Simulation summary

When a C atom (in C12H14Hf; bonded to 3 C and Hf; one of 2 alike) of the adsorbed product of the step O-Hf(MeCp)2(OMe)* + H → O-Hf(MeCp)2* + MeOH (earlier: Hf(MeCp)2Me(OMe) binds at O-H and loses Me as CH4) on (101) face of alpha-cristobalite SiO₂ carrying 4.9 hydroxyls per square nanometre as single silanols (coverage 0.61 per nm²) is calculated with HSE06 ΔSCF on r2SCAN+rVV10 geometries (remark: not checked against measurements; the product may have lower forms), the core-level C 1s binding-energy shift (relative to C bonded to 3 C and Hf in gaseous Hf(MeCp)2Me(OMe)) is 0.03 eV.
When a C atom (bonded to 3 H and C; one of 2 alike) of intact adsorbed acetylacetone (enol) on hydroxylated monoclinic HfO2(-111), with 2.3 terminal OH and 2.3 bridging OH per nm² (coverage 0.76 per nm²) is calculated with PBEsol ΔSCF on r2SCAN+rVV10 geometries (remark: not checked against measurements; at best metastable, as a reacted form is lower; a bond of the surface opens), the C 1s CLS (zero at C attached to 3 H and C in gas-phase acacH, with a heavy-atom bond length of 1.49 Å) is -1.55 eV.
We ran PBEsol ΔSCF on r2SCAN+rVV10 geometries on a C atom (bonded to 3 H and Al, and to Ru of the surface; one of 2 alike) of intact adsorbed AlMe2(OiPr) on Ru(0001) (clean surface) (coverage 0.99 per nm²) (remark: not checked against measurements; at best metastable, as a reacted form is lower) and found that its C 1s core-level shift (CLS) with respect to carbon bonded to 3 H and one Al in the free dimethylaluminium isopropoxide molecule, after adding the work function of the surface without the adsorbate is -0.94 eV.
When a C atom (bonded to 3 H and Al, and to Si of the surface) of intact adsorbed AlHMe2 on adsorbate-free Si(100) with buckled Si-Si dimers in a p(2×2) arrangement (coverage 0.85 per nm²) is calculated with PBEsol ΔSCF on r2SCAN+rVV10 geometries (remark: not checked against measurements; at best metastable, as a reacted form is lower), the core-level C 1s binding-energy shift (relative to C bonded to 3 H and Al in gaseous AlHMe2) is 0.45 eV.